First-principles data

With the study of adsorption in BEEF-vdW (on RPBE's structures), we obtain for the (13-1) face of monoclinic Ti8P9 (No. 12) a BEEF-vdW ensemble standard deviation of the CO adsorption energy of 0.13 eV.